DFT results

With r²SCAN+rVV10, we obtain for Cs$_2$RhSe$_2$ (Immm) a magnetic moment of 0.20 Bohr magnetons per atom.

Calculations on Ti$_4$In$_2$C (I4$_1$/amd) with r2SCAN yield a magnetic moment of 0.20 Bohr magnetons per atom.

With r2SCAN, we obtain for ZrTi$_5$Zn$_6$ (Immm) a magnetic moment of 0.00 Bohr magnetons per atom.

Calculations on CaTiVO5 (C2/c) with r²SCAN+U yield a magnetic moment of 0.12 Bohr magnetons per atom.